In₄AsSb₃ (space group Pm, no. 6), neutral As vacancy, 32-atom cell by HSE06 → calculated widest gap near the Fermi level 0.239 eV, calculated gap between filled and empty levels 0.000 eV
RuCo₃(112̄0) (space group P6̄m2, no. 187), 6.4 Å film by HISS → net moment 1.8 μB/atom
LaTlSeTe (space group R3m), (11-20) surface, 6.7 Å film by LDA (remark: doubtful: it includes the strain energy of another functional's geometry) → surface energy 0.7 J/m2
Mn₂IrCo₂PtAl₂ (space group P4̄m2, no. 115), Ru-for-Co substitution (site 1 of 2), 1 in 8 by r2SCAN → substitution energy -0.1 eV
MgZnSe₂ (space group Pmc2₁, no. 26), Cl-for-Se substitution (site 2 of 2), 1 in 16 by LDA (remark: doubtful: it includes the strain energy of another functional's geometry) → substitution energy 1.0 eV
MgCd₄Se₅(100) (space group I4̄, no. 82), 9.6 Å film by r2SCAN → electron affinity 4.6 eV
CdZn₃Se₂Te₂ (space group Pmm2, no. 25), Cl-for-Se substitution (next to 4 Zn), 1 in 8 by r2SCAN → substitution energy 1.2 eV
Ta₃TiVC₅ (space group I4mm, no. 107) by PET-OMAD-S (machine-learned potential) → lowest optical phonon at the zone centre (negative if imaginary) 85.57 cm⁻¹
BaSrGa₂Al₂ (space group P4mm, no. 99), Ge-for-Ga substitution (site 1 of 2), 1 in 8 by r2SCAN → substitution energy 0.0 eV
Cu₂HgO₄ (space group I4₁/amd, no. 141), neutral Hg on the Cu site, 28-atom cell, from the pure elements by PBEsol → defect formation energy 1.6 eV
Mg₂Cd₂HgSSe₄ (space group Pm, no. 6) by HSE06 (remark: doubtful: it includes the strain energy of another functional's geometry) → energy of mixing from Mg2Cd3SSe4 and Mg2Hg3SSe4 in the R3m structure 0.720 meV/atom
Eu2RuH6 (space group Fm-3m), (110) surface, 5.2 Å film by PBEsol → net moment 1.6 μB/atom
Ca₅Ge₃O₁₁ (space group P1̄, no. 2), Ga-for-Ge substitution (site 2 of 3), 1 in 6 by HSE06 → calculated widest gap near the Fermi level 2.904 eV, calculated gap between filled and empty levels 2.101 eV, net spin moment of the cell 1 μB, largest spin moment on one atom 0.768 μB
Y₈Bi₂TeS₅ (space group Immm, no. 71) by SevenNet-0 (machine-learned potential) → shear modulus (Hill average) 24.06 GPa, Young's modulus (Hill average) 65.53 GPa, highest zone-centre vibration of the computed cell 276.2 cm⁻¹, energy of mixing from Y4BiTe3 and Y4BiS3 in the Cmmm structure 63.33 meV/atom, Poisson's ratio (Hill average) 0.362, longitudinal speed of sound in a polycrystal 4.341 km/s
Y-124 (Ba₂YCu₄O₈), Li-for-Cu substitution (site 1 of 2), 12.5% Li by r2SCAN+SOC → density of states within about 0.4 eV of the Fermi level 0.266 states/eV per atom
Ti₅Se₄ (space group I4/m, no. 87), Zr-for-Ti substitution (7-fold site), 1 in 15 by r2SCAN → substitution energy 0.0 eV
CdCoO₂ (space group P4/mmm, no. 123) by r2SCAN+SOC → net moment 0.7 μB/atom
Au8In (space group C2/m), (100) surface, 12.9 Å film by HSE06 (remark: doubtful) → density of states within about 0.2 eV of the Fermi level 0.263 states/eV per atom
La₂CrAl₃ (space group P6₃/mmc, no. 194) by HSE06 → density of states within about 0.4 eV of the Fermi level 0.463 states/eV per atom, spin polarisation near the Fermi level 13.41 %, largest spin moment on one atom 3.960 μB
YS2 (space group C2/m) by PET-OMat-S (machine-learned potential) → shear modulus (Hill average) 28.83 GPa, Young's modulus (Hill average) 75.91 GPa, Poisson's ratio (Hill average) 0.317, longitudinal speed of sound in a polycrystal 5.409 km/s, transverse speed of sound in a polycrystal 2.802 km/s, elastic Debye temperature 328.0 K
IrRh₄Al₅ (space group P4/mmm, no. 123), neutral Al vacancy (site 2 of 3), 40-atom cell by LDA → density of states within about 0.4 eV of the Fermi level 0.213 states/eV per atom
MgSeO₄ (space group I4̄, no. 82) by PBEsol → volume 19 Å³/atom
Cs₃Bi₃S₃TeSe₂ (space group Cm, no. 8) by PBEsol → mean electron mass 0.18 m_e
SrCa₂Zn₂Si₂ (space group R3̄m, no. 166) by r2SCAN → density of states within about 0.2 eV of the Fermi level 0.340 states/eV per atom